1. amorphous Ga2O3, O atom (neighbours Ga at 1.81 Å (which has 4 O), Ga at 1.84 Å (4 O), Ga at 1.95 Å (4 O)), defect-free, quenched sample 7, 1 eV broadening, energy scale calibrated to ZnO's measured peak: r2SCAN with half a core hole (remark: not checked against measurements; a learned potential made the glass) O K-edge XANES peak height (absolute cross section, peak 1 of 2) 1.20 Mb, cross section at the 2nd of 2 maxima in the O K-edge NEXAFS 1.30 Mb
2. OH⁻ attack on a Sn(OH)-OSnOH cluster representing SnO with Sn–O bond rupture in aqueous medium, extra explicit H2O: 3, etchant: 1 mol/L, reaction type: hydrolysis: ωB97M-V/SMD//B3LYP-D4 (remark: this method missed its lab check; rough, as its top isn't a saddle; the metal has fewer neighbors than in many solids, so may react far more easily than its film; the metal may hold too few waters; ωB97M-V's barriers on metals are below measured ones; forms with a further bridge, which can be much lower, were left out) gas-phase electronic contribution to the activation free energy at 25 °C 60.6 kJ mol⁻¹, continuum solvation contribution to the Gibbs energy of activation at 25 °C -21.9 kJ mol⁻¹, zero-point component ΔE<sub>ZPE</sub> of the Gibbs activation energy at 25 °C -6.3 kJ mol⁻¹, thermal enthalpy part of the Gibbs energy barrier at 25 °C 0.5 kJ mol⁻¹, entropic contribution (−TΔS‡) to the Gibbs free energy of activation at 25 °C -2.1 kJ mol⁻¹
3. polar orthorhombic (Pca21) ZrO<sub>2</sub> with La on 6.25% of the cation sites and F on 3.12% of the anion sites, zero external stress, single Zr<sub>30</sub>La<sub>2</sub>O<sub>62</sub>F<sub>2</sub> SQS cell, concerted ferroelectric switching via tetragonal geometry: HSE06 on r2SCAN+rVV10 geometries calculated band gap E<sub>g</sub> (at the transition state) 5.7 eV
4. reaction Zr(C2H5)CpCl2* → Zr(C2H4)CpCl2* + H* on Al-terminated D023-ZrAl3(110): harmonic transition-state theory on r2SCAN+rVV10//rev-vdW-DF2 (remark: the same calculation in rev-vdW-DF2 missed its lab check on barriers; the barrier may be too low, as DFT didn't follow the whole path; the barrier may be far too high, as the path may not begin at the reactant's lowest pose) log10 of the reverse reaction rate per site in s⁻¹ at unit coverages and 300 °C 3.6
5. amorphous In-Ga-Zn oxide (In:Ga:Zn = 3:1:1), In atom (neighbours O at 2.05, 2.21 and 2.24 Å; H at 1.85 Å; nearest metal Ga at 3.03 Å; 1.69 Å from the defect) at an O vacancy with one H 2.2 Å away (charge 0; as H on metal; the missing O was bonded to 2 In and 1 Ga; the metals nearest to the vacant site are In at 1.7 Å, Ga at 1.9 Å, In at 2.9 Å, Zn at 3.2 Å and In at 3.4 Å): r2SCAN meta-GGA (remark: not checked against measurements; a learned potential made the glass; it may ionize in a larger cell; this method's Ga and In couplings were 30 to 70% too small in two measured radicals; the isotropic part lacks core polarization; this form is never the stable one in HSE06) isotropic hyperfine interaction with the indium-115 nucleus 1090 MHz, ¹¹⁵In hyperfine coupling tensor principal component (smallest in magnitude) 1037 MHz, principal value of A(¹¹⁵In) with the second-largest magnitude 1047 MHz, principal value of A(¹¹⁵In) with the largest magnitude 1185 MHz
6. c-In<sub>2</sub>O<sub>3</sub>, Mg<sub>In</sub>-Al<sub>In</sub> pair, charge 0, spin 1/2, on the In site with 6 O at a mean 2.18 Å and the In site with 6 O at a mean 2.19 Å, about C1 symmetry, nucleus: In with 6 O at 2.10 to 2.26 Å, 3.93 Å from the atom with the most spin: r2SCAN on HSE06 geometries (remark: a lower, rearranged state exists) quadrupolar coupling constant C<sub>Q</sub> of ¹¹⁵In 129 MHz, site spin magnetisation (Voronoi-cell integration) -0.001 electrons
7. monoclinic ZnGaInO<sub>4</sub> (No. 10), V<sub>Zn</sub>-Al<sub>Ga</sub> pair, cation-ordered structure, total magnetic moment 1 μB for q = -1 and 0 μB for q = -2: HISS (remark: one charge is never the lowest (negative U); such values missed their lab check) vertical PL energy, conduction band electron captured by the defect at q = -1 0.73 eV, optical ionization energy (vertical) for electron detrapping from charge -2 3.56 eV, vertical PL energy, valence band hole captured by the defect at q = -2 0.48 eV, vertical photoionization energy for hole emission from charge state -1 3.31 eV
8. HfZrO4 (Pc), La on Hf's site next to Mg on Hf's site, polar orthorhombic phase, Hf and Zr in alternate (001) planes, charge 0, spin 1/2, about C1 symmetry, nucleus: La with 8 O at 2.20 to 2.98 Å, part of the defect, 4.46 Å from the atom with the most spin: DD-PBE0 on HSE06 geometries (remark: a lower, rearranged state exists; the isotropic part lacks core polarization) ¹³⁹La isotropic hyperfine coupling constant 0.23 MHz, axial component T of the ¹³⁹La A-tensor (A∥ = a<sub>iso</sub> + 2T) 0.50 MHz
9. GaAs, Ta<sub>Ga</sub> defect, charge state +1, 1 unpaired electron, free-carrier scattering neglected, defect concentration 1 × 10²⁰ cm⁻³: HSE06 (partly with r2SCAN force constants) + T-matrix and Boltzmann transport (remark: the same calculation in r2SCAN missed its lab check on dopants that give free carriers; the defect's scattering is probably a little low; leaves out scattering by the defect's spin or reorientation; from a small supercell, whose images affect the defect strongly; rough, as its distortion may be an artifact of one k-point; the force constants are rough) lattice contribution to the thermal conductivity at 200 K 30.1 W m-1 K-1, lattice contribution to the thermal conductivity at 400 K 18.0 W m-1 K-1, lattice contribution to the thermal conductivity at 600 K 13.0 W m-1 K-1
10. tetragonal TaAs (No. 109), freestanding 4.1-nm-thick (001)-oriented thin film, asymmetrically terminated, 28 atomic layers with Ta topmost, temperature 300 K, transport axis: in-plane <100> with the larger conductance, atomic-sphere-projected: r2SCAN meta-GGA (remark: the relaxation wasn't fully converged; magnetic here, unlike the bulk, perhaps spuriously; its moments are unsure) fraction of the ballistic conductance carried by layer 19 from the top (Ta) 3.9 %, fraction of the ballistic conductance carried by layer 20 from the top (As) 0.6 %, fraction of the ballistic conductance carried by layer 21 from the top (Ta) 4.0 %, fraction of the ballistic conductance carried by layer 22 from the top (As) 1.0 %, fraction of the ballistic conductance carried by layer 23 from the top (Ta) 5.7 %, fraction of the ballistic conductance carried by layer 24 from the top (As) 0.9 %
11. the reaction RhCl* → Rh* + Cl* on Rh(100): r2SCAN+rVV10//rev-vdW-DF2 (remark: the same calculation in rev-vdW-DF2 missed its lab check) E<sub>TS</sub> − E<sub>IS</sub>, with the adsorbed reactant as initial state 0.08 eV
12. cubic ordered Mg<sub>0.75</sub>Cd<sub>0.25</sub>Te (No. 215), Al<sub>Mg</sub> defect, alloy with ordered site occupancies: DD-RSH-CAM (remark: this method missed its lab check) q<sub>max</sub> (stable charge states) 1 e, lowest stable charge state q -1 e
13. baddeleyite (ZrO<sub>2</sub>), Nb<sub>Zr</sub>-Ge<sub>Zr</sub> pair, charge 0, spin 1/2, about C1 symmetry, nucleus: Nb with 7 O at 1.94 to 2.30 Å, part of the defect, 3.88 Å from the atom with the most spin: r2SCAN on HSE06 geometries (remark: transition-metal guests' couplings missed their lab check; this charge is never the stable one; in a test radical the isotropic part was over 25% off the all-electron value) ⁹³Nb Fermi contact hyperfine coupling a<sub>iso</sub> -11.9 MHz, axial part (A∥ − A<sub>iso</sub>)/2 of the niobium-93 hyperfine tensor 2.09 MHz
14. a-In–Ga–Zn–O with cation ratio In:Ga:Zn = 3:2:1, Zn atom (bonded to 5 O; 2.94 Å from the defect) at an O vacancy (charge 0; the missing O was bonded to 2 In, 1 Ga and 1 Zn; nearest metals Ga at 1.5 Å, In at 2.1 Å, In at 2.6 Å, Zn at 2.9 Å and Zn at 3.0 Å): r2SCAN meta-GGA (remark: not checked against measurements; a learned potential made the glass; with the core hole its sign may differ) initial-state chemical shift of the Zn 1s binding energy from its mean in the defect-free film -0.17 eV, initial-state contribution to the Zn 1s binding energy shift, referenced to the same atom with no defect present -0.18 eV
15. polar orthorhombic HfO<sub>2</sub> (No. 29), Ti<sub>Hf</sub>-Si<sub>Hf</sub> pair, charge -3, spin 3/2, about C1 symmetry, nucleus: Ti with 7 O at 2.19 to 2.40 Å, part of the defect and with the most spin: r2SCAN on HSE06 geometries (remark: not checked against measurements; a state with opposed spins is lower; the ground state is unsure; the electron may be partly the host's own) e²qQ/h of ⁴⁷Ti -23.5 MHz
16. reaction Ir(MeCp)(cod)* + O* → Ir(cyclo[C(CH2)CHCHCHCH])(cod)* + OH* on Ir(111) precovered with 7.4 O per nm², 1.61 nm² cell, cod: 1,5-cyclooctadiene: optB88-vdW//rev-vdW-DF2 (remark: the same calculation in rev-vdW-DF2 missed its lab check on clean surfaces' barriers; includes a transfer of charge that depends on the cell, and is probably overstated; the barrier may be too high, as the path starts above the reactants' lowest state) reaction barrier referenced to the separately adsorbed reactants 1.05 eV
17. tetragonal Al<sub>2</sub>Cu (No. 140), Mn_Cu-C_i pair, θ structure, 96-site cell, d = 2.15 Å, 2 host atoms neighbouring both, C with 4 Al neighbours: r2SCAN meta-GGA excess relaxation volume of the pair over the two separated defects combined -2.7 Å3, greatest distance moved by a host atom 0.37 Å, q<sub>Bader</sub>(Mn) -0.91 e, shortest Mn-Cu interatomic distance 2.47 Å, off-centre shift of manganese relative to its lattice site 0.27 Å, q<sub>Bader</sub>(C) -2.68 e
18. hexagonal NbSi<sub>2</sub> (No. 180), La<sub>Si</sub> defect, element-rich limits at μ<sub>i</sub> = μ<sub>i</sub>(pure element) or where a vacancy formation energy reaches zero, other compounds neglected: RPBE on r2SCAN geometries (remark: not checked against measurements) defect formation energy of dissolved La, Nb-rich chemical potentials, bulk La reference 3.50 eV, defect formation energy of dissolved La, Si-rich chemical potentials, bulk La reference 4.29 eV
19. a-In–Ga–Zn–O with cation ratio In:Ga:Zn = 2:3:1, In atom (bonded to 6 O; 3.50 Å from the defect) at an O vacancy with one H 2.0 Å away (charge -1; as H on metal; the missing O was bonded to 1 In and 2 Ga; the metals nearest to the vacant site are In at 1.5 Å, Ga at 2.0 Å, Ga at 2.6 Å, Zn at 3.3 Å and Ga at 3.4 Å): LAK on r2SCAN geometries (remark: such values missed their lab check, which had only other elements; a learned potential made the glass; it may ionize in a larger cell; metals trap two of the electrons, and in HSE06 such forms are almost never as stable as charge +1) indium-115 quadrupolar coupling C_Q -101 MHz
20. NH<sub>3</sub> adsorbed on the Mo(321) surface precovered with 3.0 × 10^14 (CH<sub>3</sub>)<sub>3</sub>CN/cm², slab cell with a surface area of 1.67 nm²: optB88-vdW//rev-vdW-DF2 (remark: the same calculation in rev-vdW-DF2 missed its lab check on clean surfaces; the layer rearranges into a lower form than its reference; the search may have missed a lower arrangement of the layer; the clean surface's cell may differ in width) weakening of adsorption relative to the clean surface (positive if weaker) 0.16 eV
21. one Pt adatom on strained Al(111) (ε<sub>xx</sub> = ε<sub>yy</sub> = +1.5%): transition-state theory on PBEsol (remark: not checked against measurements; the adatom is metastable, as it's lower once it enters or rearranges the surface; the prefactor is assumed, and may be tenfold off; only a scale, as the barrier is under 3 kT) exchange frequency per pathway with a surface atom at 25 °C 7.9e+11 s⁻¹, exchange frequency per pathway with a surface atom at 100 °C 1.5e+12 s⁻¹, exchange frequency per pathway with a surface atom at 250 °C 3.4e+12 s⁻¹, exchange frequency per pathway with a surface atom at 400 °C 5.6e+12 s⁻¹
22. α-Al<sub>2</sub>O<sub>3</sub> (No. 167), Zn<sub>Al</sub>-Hf<sub>Al</sub> pair, most stable geometry for each charge state: r2SCAN meta-GGA (remark: the supercell may bias an open shell's anisotropy; not checked against measurements) biaxial strain coefficient of the formation energy ((001) plane, tensile strain positive) in charge state +1, Fermi energy at the valence-band maximum -321 meV/%, strain sensitivity of the defect formation energy under [100] uniaxial tensile stress, signed minimum over orientations (q = +1, Fermi level at VBM) -138 meV/%, maximum strain derivative of the defect formation energy over orientations, uniaxial tension along [100], charge state +1, Fermi level at the VBM -94 meV/%
23. amorphous In-Zn oxide (In:Zn = 5:1), O atom (bonded to 4 In; 2.55 Å from the defect) at an O vacancy holding two H (charge 0; as two H on metals; the missing O was bonded to 2 In and 1 Zn; nearest metals Zn at 1.9 Å, In at 2.2 Å, In at 2.4 Å, Zn at 3.2 Å and In at 3.4 Å): LAK on r2SCAN geometries (remark: such values missed their lab check; a learned potential made the glass; the structure isn't a minimum in HSE06) ¹⁷O quadrupole coupling constant (C_Q) -3.23 MHz
24. gaseous PdI2, name: palladium diiodide: binary-encounter-Bethe (BEB) theory on Hartree-Fock orbitals with an ωB97M-V threshold (remark: not checked against measurements) 10 eV total electron ionisation (EI) cross-section 0.427 Å²